DFT results

- linnaeite (Co3S4): r2SCAN E_coh 4.23 eV per atom
- C40 VSi2 in P6422, No. 181: r2SCAN E_coh 5.12 eV per atom
- alpha-quartz GeO2 in P3121, No. 152, with r2SCAN cell and atomic positions: RPA E_coh 4.76 eV per atom [experimental value: cohesive energy = 4.9094 eV per atom (hexagonal, 0 K)]
- half-Heusler SnPtTi in F-43m, No. 216: r2SCAN+rVV10 E_coh 5.77 eV per atom
- alpha-SrSiO3 in C2/c: r2SCAN+rVV10 E_coh 6.37 eV per atom
- vysotskite (PdS): r2SCAN+rVV10 E_coh 4.23 eV per atom [experimental value: cohesive energy = 3.8 eV per atom]
- SnGa4S7 in Pc, No. 7: r2SCAN+rVV10 E_coh 3.87 eV per atom
- AlB2-type VB2: r2SCAN E_coh 6.46 eV per atom [experimental value: cohesive energy = 438.2 kcal/mol (derived from the formation enthalpy)]
- CaB3O3(OH)5·4H2O in P21/c: r2SCAN E_coh 4.55 eV per atom
- Tl6SI4 in P4/mnc, No. 128: r2SCAN+rVV10 E_coh 2.74 eV per atom
- orthorhombic SrPbO3 in Pnma: r2SCAN+rVV10 E_coh 4.72 eV per atom
- Li2O in Fm-3m: r2SCAN+rVV10 E_coh 4.04 eV per atom [experimental value: cohesive energy = 279.5 kcal/mol (atomization energy per formula unit)]
- PdSe in P42/mbc, No. 135: r2SCAN E_coh 3.70 eV per atom
- B2 AlSc: r2SCAN E_coh 4.28 eV per atom
- wurtzite CuH: r2SCAN+rVV10 E_coh 3.12 eV per atom
- Pb4V2O21Se6 in Fdd2, No. 43: r2SCAN E_coh 4.25 eV per atom
- V6BaO11 in P63/mmc, No. 194: r2SCAN E_coh 6.19 eV per atom
- roaldite (Fe4N): r2SCAN E_coh 4.75 eV per atom
- alpha-NiS in P63/mmc, No. 194: r2SCAN E_coh 4.27 eV per atom [experimental value: NiS (phase not stated): cohesive energy = 189 kcal/mol, or 4.1 eV per atom]
- tetragonal PbTiO3 in P4mm: r2SCAN E_coh 5.75 eV per atom
- willemite-type Zn2GeO4: r2SCAN E_coh 4.34 eV per atom
- EuK2GeSe5 in P21/c, No. 14: r2SCAN E_coh 3.47 eV per atom
- AuSc in Pm-3m, No. 221: r2SCAN E_coh 4.58 eV per atom
- Mn2CaO4 marokite: r2SCAN+rVV10 E_coh 5.49 eV per atom
- C15 NbCo2 in Fd-3m: r2SCAN E_coh 5.36 eV per atom
- brannerite-type V2MgO6 in C2/m, No. 12: r2SCAN+rVV10 E_coh 5.90 eV per atom
- antimonselite (Sb2Se3): r2SCAN E_coh 2.82 eV per atom [experimental value: cohesive energy = 2.82 eV per atom (heats of formation)]
- SbSBr in Pnma: r2SCAN E_coh 2.78 eV per atom
- rock-salt ScN in Fm-3m, on the r2SCAN structure: AFQMC E_coh 6.41 eV per atom [experimental value: cohesive energy = 6.7 eV per atom (rock-salt)]
- TiFe in Pm-3m: r2SCAN E_coh 4.89 eV per atom
- CsCl-type TlCl: r2SCAN E_coh 2.85 eV per atom [experimental value: cohesive energy = 121.7 kcal/mol]
- Ni3Ti-type Pd3Hf, with r2SCAN cell and atomic positions: RPA E_coh 5.18 eV per atom